Relaxed structures from a DFT study of interstitial O near the interface of HfO2 on Si(001)

They can include metastable forms and reference structures, such as a clean host or a free molecule. Learned potentials proposed many of the starting structures, and made any amorphous part.

A periodic cell (H4Hf39O91Si104, charge -2), relaxed in r2SCAN:
238
Lattice="10.8885 0 0 0 10.8885 0 -0.3885 -0.5417 31.6355" pbc="T T T"
O 1.295 9.358 0.146
O 1.192 4.199 0.237
Si 7.603 8.386 0.375
Si 0.132 10.497 0.392
Si 5.328 10.711 0.421
Si 2.386 3.105 0.532
Si 10.854 5.216 0.644
Si 7.413 3.181 0.735
Si 5.796 4.973 0.714
Si 2.359 8.234 0.694
Si 1.206 1.355 1.642
Si 9.288 9.494 1.675
Si 6.501 1.338 1.84
Si 9.284 4.043 1.907
Si 3.952 4.111 1.936
Si 6.641 6.806 1.873
Si 3.896 9.516 1.878
Si 1.111 6.764 1.98
Si 7.988 -0.009 3.109
Si 2.534 0.084 3.127
Si 10.705 2.621 3.134
Si 5.24 8.125 3.228
Si 10.586 8.178 3.183
Si 5.195 2.662 3.293
Si 2.565 5.456 3.276
Si 8 5.487 3.257
Si 1.112 9.62 4.439
Si 9.33 1.331 4.541
Si 1.175 4.025 4.54
Si 6.63 9.52 4.525
Si 3.85 1.323 4.646
Si 6.603 4.082 4.582
Si 3.871 6.817 4.648
Si 9.312 6.828 4.616
Si 2.468 8.293 5.807
Si 5.263 -0.05 5.938
Si 10.672 -0.003 5.922
Si 7.995 2.704 5.923
Si 10.677 5.416 5.865
Si 7.949 8.175 5.949
Si 2.513 2.699 5.984
Si 5.241 5.425 5.985
Si 0.975 7.021 7.083
Si 1.159 1.319 7.312
Si 6.651 1.309 7.298
Si 9.379 4.053 7.288
Si 6.631 6.785 7.319
Si 3.888 9.473 7.29
Si 9.289 9.555 7.307
Si 3.977 3.964 7.36
O 2.041 6.291 8.048
Si 2.558 -0.037 8.638
Si 8.027 5.423 8.636
Si 7.97 -0.019 8.708
Si 5.333 2.627 8.709
Si 10.727 2.693 8.674
Si 5.241 8.093 8.678
Si 10.622 8.209 8.659
Si 2.807 5.197 8.959
Si 3.911 1.278 10.047
Si 9.388 1.327 10.046
Si 6.708 4.054 10.015
Si 9.387 6.739 10.042
Si 1.233 9.463 10
Si 6.605 9.454 10.049
Si 1.213 3.943 10.142
Si 4.075 6.715 10.204
Si 5.246 -0.073 11.411
Si -0.097 -0.039 11.355
Si 8.06 2.722 11.381
Si -0.121 5.394 11.425
Si 2.59 8.101 11.387
Si 7.976 8.055 11.383
Si 2.587 2.594 11.473
Si 5.426 5.341 11.495
Si 6.599 1.405 12.648
Si 9.386 9.467 12.606
Si 3.99 3.98 12.775
Si 9.414 4.043 12.822
Si 1.285 6.73 12.772
Si 3.903 9.448 12.819
Si 1.22 1.262 12.852
Si 6.71 6.7 12.889
Si 8.018 0.025 13.792
Si -0.167 8.115 13.95
Si 2.697 5.374 14.106
Si 2.572 -0.078 14.227
Si -0.086 2.701 14.186
Si 5.306 2.65 14.166
Si 5.257 8.052 14.155
Si 8.066 5.341 14.255
Si 6.708 9.588 15.149
Si 9.255 1.299 15.297
Si 9.53 6.752 15.433
Si 1.132 9.383 15.44
Si 1.353 4.076 15.537
Si 3.991 1.267 15.597
Si 6.631 3.989 15.626
Si 3.968 6.684 15.65
Si 8.148 8.329 16.402
Si 10.348 10.584 16.529
Si 2.026 7.591 16.644
Si 5.592 -0.04 16.748
Si 0.391 5.858 16.714
Si 7.71 2.258 16.784
Si 2.95 2.95 16.895
Si 5.183 5.171 17.1
O 9.197 9.479 17.203
O 7.035 7.627 17.33
O 6.666 1.078 17.36
O 4.075 3.99 17.624
O 10.617 0.415 18.007
H 8.424 2.801 17.969
H 2.228 8.053 18.038
O 5.044 9.859 17.978
O 0.007 5.405 18.23
O 2.39 2.333 18.321
O 5.776 5.742 18.534
Hf 5.996 7.989 18.99
Hf 9.236 10.226 19.275
Hf 0.998 1.387 19.433
O 7.716 8.989 19.41
O 1.688 10.291 19.544
O 3.928 7.882 19.58
Hf 3.694 9.988 19.688
O 10.585 2.834 19.784
O 8.095 0.891 19.881
O 4.328 1.059 19.931
Hf 10.127 4.859 19.949
O 8.593 6.157 19.852
O 5.969 3.009 20.032
Hf 3.929 3.168 20.137
O 10.117 8.749 20.296
Hf 6.831 4.964 20.415
O 2.48 4.561 20.47
O 8.503 3.774 20.626
O 5.487 9.741 20.639
O 6.523 7.133 20.731
O 10.494 0.377 20.772
Hf 6.252 0.91 20.759
O 4.816 5.069 21.03
O 2.081 1.964 21.061
Hf 3.347 6.621 21.12
Hf 8.383 7.852 21.156
Hf 9.219 2.014 21.357
O 0.351 5.28 21.538
Hf 0.866 9.588 21.464
O 1.524 7.65 21.569
O 2.96 10.072 21.633
O 7.621 9.909 21.893
O 7.324 1.951 22.173
O 4.031 2.901 22.209
Hf 1.677 3.808 22.263
O 4.428 7.666 22.327
O 9.144 6.358 22.419
O 6.902 4.956 22.477
O 5.253 0.501 22.642
O -0.218 2.829 22.551
Hf 3.209 0.888 22.713
Hf 5.699 9.125 22.739
O 10.189 8.744 22.848
O 3.038 5.439 22.924
Hf 0.168 6.771 22.988
Hf 5.018 4.533 23.192
O 7.413 7.968 23.239
O 1.073 -0.242 23.259
O 9.225 0.776 23.402
O 2.049 2.265 23.676
Hf 8.625 9.762 23.706
Hf 7.836 6.016 24.005
Hf 0.216 1.49 24.077
Hf 6.793 1.496 24.078
O 0.87 5.052 24.057
O 1.649 7.741 24.336
O 5.984 3.25 24.372
O 6.671 10.366 24.428
O 3.312 -0.235 24.478
O 5.729 5.996 24.506
O 4.968 8.599 24.749
O 9.944 6.668 24.836
Hf 2.625 6.001 24.94
O 3.668 4.248 25.089
O 8.551 4.43 25.21
Hf 1.666 9.594 25.248
O 0.252 2.874 25.532
O 5.14 1.35 25.599
O 8.855 9.627 25.701
O 0.737 0.418 25.79
O 7.995 1.524 25.764
Hf 10.524 4.821 25.763
O 7.658 7.054 25.833
Hf 4.786 10.287 25.885
Hf 5.682 7.265 26.085
Hf 4.385 3.003 26.407
O 1.42 5.68 26.544
O 3.669 6.847 26.479
Hf 9.418 7.787 26.562
O 0.351 8.729 26.71
Hf 7.808 3.294 26.846
O 3.053 9.509 26.776
O 5.95 4.19 26.887
O 6.228 9.206 27.047
Hf 8.01 -0.131 27.309
O 2.511 2.704 27.34
Hf 0.484 1.841 27.352
O 9.784 3.399 27.353
O 9.898 6.009 27.508
O 4.503 0.33 27.939
O 9.822 0.512 27.853
O 7.106 1.706 28.025
Hf 2.359 6.694 28.117
O 6.122 6.738 28.104
O 8.909 8.913 28.209
O 1.437 0.239 28.546
O 7.834 4.333 28.738
O 3.688 5.295 28.66
Hf -0.069 9.737 28.688
O 4.74 2.955 28.754
Hf 3.122 9.952 28.807
Hf 5.865 4.894 28.878
Hf 10.104 4.647 29.02
O 1.631 8.483 28.989
O 0.537 2.993 29.086
O 6.931 -0.445 29.187
Hf 2.51 3.638 29.154
O 1.214 5.389 29.173
O 4.34 8.414 29.202
Hf 6.331 8.483 29.181
Hf 5.643 1.174 29.285
O 7.458 7.358 30.479
O 10.199 10.263 30.502
O 4.4 -0.047 30.62
O 2.779 2.456 30.738
O 5.343 4.856 30.783
H 7.215 2.29 30.882
O 9.769 5.155 30.901
H 2.62 7.012 31.171
O 6.048 9.018 31.54

A periodic cell (H4Hf39O91Si104), relaxed in r2SCAN:
238
Lattice="10.8885 0 0 0 10.8885 0 -0.3885 -0.5417 31.6355" pbc="T T T"
O 1.363 9.327 0.143
O 1.229 4.114 0.245
Si 7.663 8.34 0.349
Si 0.19 10.454 0.389
Si 5.385 10.673 0.403
Si 2.441 3.039 0.516
Si 0.022 5.156 0.633
Si 2.441 8.201 0.647
Si 7.485 3.144 0.703
Si 5.861 4.936 0.707
Si 1.272 1.283 1.665
Si 9.355 9.434 1.663
Si 6.58 1.286 1.793
Si 9.347 3.984 1.896
Si 4.012 4.064 1.907
Si 1.209 6.712 1.922
Si 6.731 6.759 1.875
Si 3.959 9.475 1.868
Si 10.763 2.569 3.131
Si 10.698 8.116 3.142
Si 8.043 10.824 3.083
Si 2.581 -0.014 3.171
Si 5.252 2.585 3.227
Si 5.316 8.092 3.206
Si 2.635 5.413 3.251
Si 8.096 5.43 3.259
Si 9.389 1.252 4.515
Si 1.241 3.984 4.508
Si 6.675 3.975 4.494
Si 1.187 9.484 4.509
Si 6.695 9.478 4.51
Si 3.915 1.283 4.619
Si 3.956 6.776 4.61
Si 9.474 6.757 4.58
Si 8.092 8.128 5.847
Si 5.323 -0.074 5.921
Si 10.72 -0.076 5.92
Si 8.041 2.636 5.876
Si 2.566 2.675 5.949
Si 5.316 5.311 5.851
Si 10.812 5.363 5.904
Si 2.55 8.138 5.919
Si 6.898 6.536 7.056
Si 9.471 3.946 7.224
Si 1.185 1.31 7.277
Si 6.654 1.321 7.282
Si 3.932 4.057 7.308
Si 1.215 6.762 7.301
Si 3.87 9.541 7.28
Si 9.349 9.477 7.312
O 6.067 7.332 8.187
Si 2.535 -0.004 8.642
Si 8.15 5.296 8.562
Si 7.976 -0.036 8.68
Si 5.287 2.683 8.655
Si 10.76 2.655 8.655
Si 2.572 5.434 8.69
Si 10.717 8.121 8.658
Si 5.038 8.349 8.903
Si 6.655 4.112 9.947
Si 3.874 1.355 10.022
Si 9.344 1.359 10.014
Si 1.176 4.065 10.033
Si 9.331 6.76 9.996
Si 1.182 9.518 10.002
Si 6.557 9.617 10.133
Si 3.809 6.822 10.153
Si 7.994 2.78 11.342
Si 7.907 8.103 11.346
Si 10.728 0.009 11.351
Si 2.529 2.708 11.407
Si 5.292 5.437 11.367
Si 10.698 5.435 11.403
Si 5.189 0.061 11.471
Si 2.463 8.191 11.458
Si 9.322 9.501 12.587
Si 6.567 1.5 12.68
Si 3.929 4.068 12.73
Si 1.175 1.345 12.8
Si 9.347 4.08 12.795
Si 1.171 6.786 12.784
Si 6.603 6.752 12.814
Si 3.848 9.52 12.826
Si 7.964 0.067 13.812
Si 10.631 8.17 14
Si 2.627 5.439 14.109
Si 2.512 0.001 14.222
Si -0.145 2.747 14.174
Si 5.25 2.752 14.172
Si 7.976 5.392 14.213
Si 5.196 8.107 14.155
Si 6.66 9.62 15.159
Si 9.221 1.339 15.307
Si 9.429 6.78 15.449
Si 1.09 9.441 15.448
Si 1.295 4.111 15.528
Si 3.942 1.335 15.583
Si 6.582 4.06 15.637
Si 3.902 6.748 15.657
Si 8.079 8.365 16.451
Si 10.3 -0.266 16.57
Si 0.319 5.884 16.732
Si 1.96 7.641 16.674
Si 5.533 0.01 16.759
Si 7.667 2.314 16.799
Si 2.895 2.989 16.91
Si 5.127 5.233 17.128
O 9.149 9.51 17.21
O 6.619 1.13 17.339
O 6.928 7.682 17.333
O 4.015 4.044 17.593
O 10.564 0.447 18.031
H 8.377 2.848 17.987
O 4.979 9.916 17.968
H 2.138 8.072 18.079
O -0.021 5.426 18.244
O 2.338 2.346 18.307
O 5.716 5.782 18.556
Hf 5.955 8.019 19.056
Hf 9.209 10.245 19.318
O 7.707 8.988 19.41
Hf 0.975 1.412 19.469
O 1.654 10.31 19.539
O 3.889 7.906 19.583
Hf 3.657 10.015 19.704
O 10.555 2.853 19.792
O 8.558 6.161 19.843
O 8.066 0.913 19.888
O 4.309 1.077 19.938
O 5.958 3.027 20.029
Hf 10.096 4.872 19.981
Hf 3.922 3.184 20.198
O 10.106 8.754 20.301
Hf 6.815 4.971 20.449
O 2.467 4.573 20.486
O 5.478 9.741 20.618
O 8.487 3.788 20.664
O 10.47 0.39 20.792
Hf 6.226 0.92 20.773
O 6.506 7.145 20.766
O 2.067 1.982 21.074
O 4.802 5.073 21.057
Hf 3.322 6.628 21.139
Hf 8.378 7.862 21.177
Hf 9.194 2.022 21.39
O 0.34 5.288 21.55
Hf 0.845 9.59 21.478
O 1.509 7.657 21.577
O 2.935 10.082 21.634
O 7.626 9.898 21.882
O 7.293 1.956 22.188
O 4.033 2.893 22.236
Hf 1.655 3.82 22.289
O 4.404 7.684 22.331
O 9.133 6.354 22.413
O 6.891 4.946 22.499
O 5.235 0.478 22.643
O -0.235 2.839 22.565
Hf 3.191 0.879 22.742
Hf 5.698 9.119 22.747
O 10.176 8.744 22.848
O 3.026 5.449 22.933
Hf 0.156 6.776 23.002
Hf 5.005 4.539 23.221
O 1.061 -0.237 23.266
O 7.415 7.972 23.252
O 9.21 0.785 23.4
O 2.033 2.268 23.685
Hf 8.617 9.767 23.718
Hf 7.835 6.014 24.017
Hf 0.201 1.491 24.09
Hf 6.783 1.497 24.101
O 0.862 5.053 24.063
O 1.634 7.744 24.343
O 5.959 3.249 24.408
O 6.674 10.364 24.423
O 3.3 -0.237 24.492
O 5.727 6.002 24.512
O 4.969 8.6 24.749
O 9.934 6.666 24.839
Hf 2.616 6.01 24.952
O 3.661 4.258 25.087
O 8.55 4.425 25.215
Hf 1.657 9.591 25.263
O 0.255 2.872 25.542
O 5.14 1.335 25.603
O 8.862 9.625 25.707
O 0.725 0.412 25.795
O 7.999 1.522 25.767
Hf 10.521 4.816 25.77
O 7.655 7.049 25.842
Hf 4.782 10.278 25.895
Hf 5.679 7.265 26.093
Hf 4.4 3.009 26.391
O 3.668 6.842 26.489
O 1.417 5.675 26.552
Hf 9.411 7.779 26.572
O 0.348 8.722 26.726
O 3.054 9.496 26.783
Hf 7.815 3.292 26.856
O 5.958 4.194 26.891
O 6.233 9.203 27.048
Hf 8.017 -0.13 27.316
O 2.524 2.702 27.334
Hf 0.493 1.835 27.36
O 9.791 3.391 27.362
O 9.9 6.002 27.513
O 4.503 0.321 27.943
O 9.827 0.507 27.866
O 7.107 1.702 28.025
Hf 2.357 6.678 28.126
O 6.129 6.732 28.102
O 8.903 8.907 28.216
O 1.446 0.227 28.545
O 7.841 4.326 28.745
O 3.695 5.289 28.677
Hf -0.059 9.728 28.679
O 4.749 2.953 28.753
Hf 3.131 9.933 28.81
Hf 5.875 4.891 28.876
Hf 10.114 4.634 29.019
O 1.646 8.468 28.996
O 0.552 2.981 29.091
Hf 2.53 3.619 29.148
O 6.94 -0.446 29.192
O 1.221 5.374 29.185
O 4.376 8.422 29.218
Hf 6.365 8.475 29.171
Hf 5.642 1.167 29.277
O 7.506 7.324 30.455
O 10.233 10.232 30.514
O 4.433 -0.065 30.635
O 2.815 2.399 30.717
O 5.377 4.845 30.793
H 7.301 2.274 30.857
O 9.794 5.105 30.917
H 2.718 7.013 31.118
O 6.098 8.969 31.545

A periodic cell (H4Hf39O91Si104), relaxed in r2SCAN:
238
Lattice="10.8885 0 0 0 10.8885 0 -0.3885 -0.5417 31.6355" pbc="T T T"
O 1.297 9.369 0.145
O 1.184 4.198 0.245
Si 7.61 8.396 0.365
Si 0.13 10.504 0.378
Si 5.339 10.725 0.41
Si 2.384 3.108 0.514
Si 10.85 5.224 0.629
Si 7.425 3.192 0.72
Si 5.798 4.981 0.7
Si 2.364 8.242 0.67
Si 1.206 1.359 1.628
Si 9.293 9.501 1.667
Si 6.511 1.353 1.829
Si 3.953 4.115 1.919
Si 9.283 4.054 1.9
Si 6.645 6.813 1.862
Si 3.9 9.523 1.858
Si 1.117 6.772 1.957
Si 7.987 -0.004 3.097
Si 2.532 0.084 3.111
Si 10.708 2.631 3.122
Si 5.244 8.136 3.212
Si 10.595 8.184 3.169
Si 5.199 2.672 3.279
Si 2.565 5.46 3.255
Si 7.999 5.493 3.252
Si 1.115 9.623 4.422
Si 9.327 1.338 4.516
Si 1.177 4.035 4.519
Si 6.629 9.528 4.508
Si 3.849 1.329 4.619
Si 6.601 4.09 4.567
Si 3.87 6.823 4.618
Si 9.318 6.834 4.598
Si 2.466 8.291 5.791
Si 5.262 -0.044 5.917
Si 10.671 0.001 5.896
Si 7.987 2.71 5.9
Si 10.681 5.417 5.852
Si 7.947 8.184 5.927
Si 2.509 2.706 5.956
Si 5.238 5.431 5.961
Si 0.973 7.025 7.067
Si 1.158 1.326 7.283
Si 6.639 1.322 7.277
Si 3.963 3.978 7.331
Si 9.371 4.057 7.264
Si 6.628 6.79 7.289
Si 3.883 9.479 7.266
Si 9.276 9.574 7.279
O 2.004 6.333 8.101
Si 2.548 -0.033 8.614
Si 10.727 2.698 8.649
Si 8.013 5.419 8.611
Si 10.602 8.221 8.623
Si 7.962 -0.006 8.682
Si 5.317 2.637 8.682
Si 5.241 8.101 8.652
Si 2.803 5.204 8.936
Si 3.904 1.28 10.019
Si 9.389 1.328 10.016
Si 6.7 4.05 9.992
Si 9.373 6.739 10.004
Si 1.228 9.46 9.964
Si 6.607 9.46 10.018
Si 1.214 3.945 10.115
Si 4.08 6.717 10.173
Si -0.096 -0.044 11.336
Si 5.245 -0.073 11.391
Si 8.056 2.72 11.36
Si -0.135 5.392 11.4
Si 2.587 8.103 11.36
Si 7.97 8.059 11.363
Si 2.581 2.598 11.457
Si 5.422 5.345 11.479
Si 6.601 1.401 12.632
Si 9.378 9.47 12.586
Si 1.264 6.745 12.734
Si 1.218 1.263 12.832
Si 3.972 3.996 12.758
Si 9.399 4.043 12.802
Si 3.896 9.447 12.795
Si 6.704 6.706 12.871
Si 8.01 0.02 13.811
Si 10.712 8.124 13.966
Si 2.671 5.389 14.106
Si 2.571 -0.079 14.223
Si -0.097 2.7 14.176
Si 5.303 2.661 14.16
Si 5.246 8.056 14.153
Si 8.056 5.339 14.252
Si 6.707 9.571 15.159
Si 9.262 1.296 15.304
Si 9.513 6.746 15.442
Si 1.338 4.067 15.527
Si 1.143 9.383 15.452
Si 3.989 1.272 15.585
Si 6.629 3.994 15.63
Si 3.95 6.698 15.649
Si 8.137 8.319 16.443
Si 10.348 10.58 16.564
Si 0.377 5.842 16.739
Si 2.016 7.59 16.68
Si 5.581 -0.04 16.762
Si 7.714 2.263 16.806
Si 2.936 2.938 16.901
Si 5.167 5.179 17.114
O 9.196 9.47 17.206
O 6.668 1.077 17.346
O 6.998 7.626 17.332
O 4.055 3.993 17.583
O 10.597 0.419 18.022
H 8.422 2.803 17.991
O 5.024 9.865 17.97
H 2.194 8.03 18.081
O 0.011 5.397 18.246
O 2.364 2.312 18.298
O 5.747 5.743 18.54
Hf 5.982 7.99 19.031
Hf 9.23 10.228 19.308
O 7.718 8.981 19.402
Hf 0.997 1.392 19.465
O 1.677 10.288 19.54
O 3.917 7.881 19.577
Hf 3.682 9.992 19.706
O 10.576 2.833 19.786
O 8.581 6.146 19.84
O 8.09 0.898 19.883
O 4.335 1.054 19.925
O 5.978 3.009 20.028
Hf 10.116 4.854 19.979
Hf 3.944 3.163 20.197
O 10.118 8.74 20.299
Hf 6.833 4.952 20.442
O 2.484 4.551 20.48
O 5.491 9.722 20.625
O 8.506 3.772 20.661
O 6.522 7.125 20.746
O 10.489 0.373 20.783
Hf 6.251 0.891 20.771
O 4.818 5.057 21.049
O 2.09 1.962 21.071
Hf 3.34 6.613 21.134
Hf 8.388 7.848 21.167
Hf 9.212 2.005 21.384
O 0.356 5.28 21.545
Hf 0.863 9.578 21.475
O 1.525 7.646 21.572
O 2.956 10.067 21.635
O 7.63 9.904 21.878
O 7.309 1.941 22.182
O 4.05 2.88 22.236
Hf 1.67 3.81 22.283
O 4.423 7.665 22.326
O 9.144 6.349 22.408
O 6.904 4.942 22.493
O 5.245 0.471 22.642
O -0.217 2.829 22.555
Hf 3.202 0.87 22.741
Hf 5.702 9.113 22.747
O 10.188 8.74 22.845
O 3.038 5.436 22.928
Hf 0.166 6.77 22.996
Hf 5.019 4.532 23.218
O 7.423 7.969 23.238
O 1.075 -0.242 23.26
O 9.229 0.777 23.39
O 2.046 2.263 23.684
Hf 8.626 9.765 23.709
Hf 7.84 6.016 24.01
Hf 0.214 1.486 24.087
Hf 6.784 1.493 24.091
O 0.868 5.048 24.058
O 1.641 7.739 24.337
O 5.987 3.254 24.405
O 6.683 10.36 24.425
O 3.303 -0.246 24.49
O 5.731 6.001 24.505
O 4.971 8.6 24.746
O 9.938 6.666 24.832
Hf 2.622 6.002 24.945
O 3.669 4.251 25.087
O 8.551 4.429 25.206
Hf 1.659 9.586 25.261
O 0.252 2.871 25.536
O 5.132 1.34 25.586
O 8.871 9.629 25.699
O 0.73 0.41 25.794
O 8 1.524 25.757
Hf 10.521 4.816 25.763
O 7.656 7.054 25.834
Hf 4.782 10.281 25.891
Hf 5.679 7.264 26.087
Hf 4.389 3.002 26.399
O 1.415 5.676 26.543
O 3.664 6.85 26.479
Hf 9.412 7.784 26.564
O 0.354 8.716 26.727
Hf 7.803 3.3 26.839
O 3.053 9.499 26.784
O 5.944 4.202 26.886
O 6.232 9.209 27.043
Hf 8.013 -0.124 27.302
O 2.511 2.707 27.331
Hf 0.483 1.841 27.356
O 9.778 3.397 27.352
O 9.895 6.005 27.503
O 4.496 0.335 27.932
O 9.821 0.511 27.854
O 7.096 1.712 28.007
Hf 2.341 6.694 28.111
O 6.121 6.745 28.101
O 8.9 8.912 28.207
O 1.434 0.239 28.549
O 4.734 2.964 28.747
O 7.828 4.336 28.735
O 3.68 5.308 28.661
Hf -0.07 9.736 28.682
Hf 3.121 9.951 28.806
Hf 5.861 4.902 28.868
Hf 10.096 4.645 29.013
O 1.638 8.484 29.001
O 0.536 2.996 29.084
Hf 2.511 3.645 29.139
O 6.933 -0.431 29.183
O 1.205 5.391 29.173
O 4.369 8.447 29.227
Hf 6.352 8.493 29.164
Hf 5.638 1.18 29.268
O 7.467 7.366 30.478
O 10.186 10.266 30.497
O 4.408 -0.02 30.629
O 2.779 2.462 30.729
O 5.335 4.862 30.778
H 7.241 2.306 30.875
O 9.756 5.161 30.897
H 2.628 7.016 31.154
O 6.067 9.037 31.56

A periodic cell (H4Hf39O91Si104), relaxed in r2SCAN:
238
Lattice="10.8885 0 0 0 10.8885 0 -0.3885 -0.5417 31.6355" pbc="T T T"
O 1.302 9.375 0.15
O 1.168 4.167 0.251
Si 7.6 8.395 0.361
Si 0.132 10.507 0.382
Si 5.324 10.72 0.408
Si 2.386 3.099 0.522
Si 10.85 5.21 0.636
Si 7.428 3.195 0.721
Si 5.816 4.996 0.705
Si 2.363 8.242 0.673
Si 9.274 9.503 1.647
Si 1.209 1.345 1.651
Si 6.503 1.353 1.818
Si 9.283 4.048 1.914
Si 3.951 4.152 1.896
Si 6.679 6.81 1.891
Si 3.899 9.52 1.868
Si 1.115 6.769 1.954
Si 2.516 0.047 3.143
Si 7.979 -0.006 3.091
Si 10.708 2.627 3.133
Si 10.55 8.165 3.135
Si 5.192 2.706 3.242
Si 5.26 8.143 3.214
Si 2.574 5.477 3.263
Si 8.032 5.486 3.294
Si 1.046 9.564 4.414
Si 9.316 1.329 4.518
Si 1.177 4.048 4.514
Si 6.641 9.526 4.521
Si 3.841 1.377 4.573
Si 6.596 4.088 4.57
Si 3.889 6.848 4.625
Si 9.364 6.826 4.648
Si 5.27 0.034 5.847
Si 2.381 8.224 5.781
Si 10.658 -0.011 5.897
Si 2.509 2.731 5.938
Si 7.98 2.705 5.901
Si 10.758 5.426 5.928
Si 5.252 5.448 5.966
Si 7.973 8.181 5.953
Si 3.66 9.715 7.03
Si 6.632 1.327 7.286
Si 1.103 1.391 7.256
Si 9.385 4.039 7.255
Si 3.905 4.058 7.315
Si 6.724 6.717 7.314
Si 1.222 6.803 7.296
Si 9.355 9.507 7.311
O 4.348 8.598 7.976
Si 2.473 0.071 8.588
Si 8.075 5.372 8.64
Si 7.994 -0.038 8.676
Si 5.284 2.686 8.659
Si 10.701 2.718 8.656
Si 2.59 5.434 8.694
Si 10.721 8.129 8.658
Si 5.473 7.879 8.887
Si 3.902 1.305 9.995
Si 9.386 1.324 10.017
Si 1.209 4.04 10.033
Si 6.691 4.041 9.996
Si 9.394 6.737 10.036
Si 1.255 9.483 9.966
Si 6.685 9.465 10.092
Si 3.996 6.633 10.178
Si -0.094 -0.043 11.336
Si 5.24 -0.066 11.379
Si 2.569 2.653 11.399
Si 8.047 2.71 11.363
Si -0.132 5.392 11.419
Si 2.61 8.126 11.364
Si 8.012 8.053 11.416
Si 5.357 5.279 11.482
Si 6.598 1.392 12.637
Si 9.412 9.469 12.62
Si 1.279 6.756 12.733
Si 1.218 1.299 12.796
Si 3.958 3.953 12.791
Si 9.392 4.036 12.803
Si 6.662 6.691 12.843
Si 3.909 9.459 12.802
Si 8.014 0.013 13.815
Si -0.152 8.124 13.988
Si 2.675 5.389 14.11
Si 2.568 -0.055 14.204
Si 5.301 2.633 14.181
Si -0.101 2.701 14.177
Si 8.034 5.337 14.235
Si 5.247 8.057 14.156
Si 6.712 9.566 15.164
Si 9.261 1.294 15.307
Si 9.504 6.741 15.431
Si 1.334 4.07 15.528
Si 1.157 9.399 15.458
Si 3.982 1.26 15.6
Si 6.625 3.99 15.631
Si 3.95 6.698 15.653
Si 8.141 8.315 16.447
Si 10.35 10.579 16.568
Si 0.369 5.845 16.736
Si 2.016 7.595 16.683
Si 5.58 -0.049 16.767
Si 7.711 2.26 16.808
Si 2.933 2.939 16.904
Si 5.167 5.178 17.116
O 9.205 9.462 17.21
O 6.665 1.073 17.346
O 7.005 7.62 17.337
O 4.053 3.994 17.584
O 10.595 0.419 18.026
H 8.415 2.8 17.996
O 5.03 9.855 17.977
H 2.196 8.018 18.088
O 0.008 5.402 18.246
O 2.36 2.316 18.302
O 5.747 5.741 18.543
Hf 5.984 7.987 19.032
Hf 9.231 10.226 19.312
O 7.719 8.979 19.404
Hf 0.997 1.391 19.468
O 1.679 10.287 19.543
O 3.919 7.879 19.582
Hf 3.683 9.989 19.711
O 10.577 2.833 19.788
O 8.582 6.145 19.845
O 8.09 0.897 19.885
O 4.336 1.053 19.923
O 5.978 3.007 20.031
Hf 10.118 4.854 19.981
Hf 3.944 3.162 20.201
O 10.118 8.739 20.305
Hf 6.834 4.95 20.446
O 2.485 4.551 20.483
O 5.493 9.722 20.63
O 8.507 3.771 20.663
O 6.523 7.123 20.749
O 10.49 0.372 20.787
Hf 6.251 0.892 20.773
O 2.091 1.962 21.073
O 4.819 5.055 21.052
Hf 3.342 6.612 21.138
Hf 8.387 7.847 21.172
Hf 9.213 2.005 21.387
O 0.357 5.279 21.549
Hf 0.864 9.578 21.479
O 1.527 7.645 21.577
O 2.957 10.066 21.638
O 7.635 9.901 21.881
O 7.311 1.941 22.184
O 4.051 2.88 22.238
Hf 1.671 3.81 22.287
O 4.426 7.665 22.33
O 9.146 6.35 22.414
O 6.906 4.942 22.496
O 5.246 0.471 22.644
O -0.217 2.829 22.558
Hf 3.202 0.87 22.744
Hf 5.704 9.114 22.75
O 3.039 5.436 22.933
O 10.192 8.74 22.853
Hf 0.169 6.77 23.001
Hf 5.021 4.531 23.221
O 7.424 7.967 23.242
O 1.077 -0.24 23.262
O 9.229 0.777 23.396
O 2.047 2.264 23.686
Hf 8.628 9.764 23.713
Hf 7.843 6.014 24.015
Hf 0.215 1.488 24.09
Hf 6.787 1.492 24.095
O 0.871 5.048 24.063
O 1.645 7.737 24.342
O 5.989 3.252 24.406
O 6.683 10.359 24.426
O 3.304 -0.245 24.492
O 5.734 5.999 24.509
O 4.971 8.6 24.748
O 9.941 6.666 24.838
Hf 2.624 6.002 24.951
O 3.671 4.249 25.09
O 8.554 4.428 25.212
Hf 1.658 9.586 25.263
O 0.255 2.872 25.539
O 5.134 1.339 25.588
O 8.868 9.628 25.704
O 0.731 0.412 25.796
O 8.001 1.522 25.763
Hf 10.525 4.817 25.77
O 7.659 7.055 25.836
Hf 4.782 10.28 25.893
Hf 5.681 7.264 26.087
Hf 4.392 3.001 26.401
O 3.669 6.847 26.485
O 1.42 5.676 26.551
Hf 9.414 7.783 26.569
O 0.353 8.72 26.726
Hf 7.807 3.297 26.845
O 3.052 9.5 26.785
O 5.948 4.194 26.892
O 6.23 9.207 27.047
Hf 8.014 -0.127 27.308
O 2.518 2.706 27.337
Hf 0.485 1.841 27.359
O 9.783 3.397 27.357
O 9.899 6.006 27.509
O 4.497 0.335 27.935
O 9.821 0.513 27.857
O 7.097 1.707 28.014
Hf 2.354 6.695 28.123
O 6.125 6.741 28.099
O 8.904 8.913 28.211
O 1.435 0.239 28.548
O 7.834 4.333 28.738
O 3.688 5.304 28.672
Hf -0.07 9.737 28.685
O 4.741 2.964 28.768
Hf 3.118 9.952 28.809
Hf 5.869 4.902 28.874
Hf 10.102 4.645 29.018
O 1.633 8.485 29.004
O 0.541 2.996 29.087
Hf 2.516 3.641 29.146
O 6.93 -0.439 29.191
O 1.213 5.391 29.182
O 4.351 8.427 29.212
Hf 6.336 8.488 29.165
Hf 5.638 1.176 29.273
O 7.457 7.364 30.475
O 10.191 10.273 30.5
O 4.392 -0.036 30.622
O 2.775 2.45 30.734
O 5.367 4.898 30.788
H 7.258 2.319 30.876
O 9.757 5.151 30.905
H 2.632 7.024 31.156
O 6.039 9.019 31.557
